Simulation summary

Compound & Space group & Method & ΔHf [eV atom⁻¹] \\
\hline
K₂C₄N₄IBr & C2/m & PET-OMAD-S (machine-learned potential) & 0.08 \\
AlIn₃O₄Cl₄ & Fmm2 & LDA & -1.90 \\
TiZrSnC & P63mc & rVV10 & -0.71 \\
Cu₂ZnSnS₂TeSe & Cm & HSE06 & -0.48 \\
Ta₂MnRu & Fm3̄m & HSE06 & -0.05 \\
Ca₂Pd₂Si & Immm & r2SCAN+SOC & -0.79 \\
K₂NaI₃ & Immm & HSE06 & -1.61 \\
Tl₃IBr₂ & Immm & BEEF-vdW & -1.02 \\